DFT results

Within RPBE at r²SCAN's lattice, Hf on Al's site next to interstitial O in α-Al2O3 in R-3c (charge -1, C1 symmetry) is found to have an average distance between the defect O and its 2 neighbouring Al atoms in a supercell of 80 lattice sites sampled at a single k-point of 1.911 Å.